* Ba2MnPt4Sn3 (P-4m2, tetragonal): DFT (r2SCAN) volume 23.7 Å³/atom
* Se4SiSmTl (P21/m, monoclinic): r²SCAN+rVV10 distance to the next valence band 0.19 eV